First-principles data

We ran DFT-PBEsol on marcasite FeS2 [#58] and found that its average electron effective mass is 1.47 m0.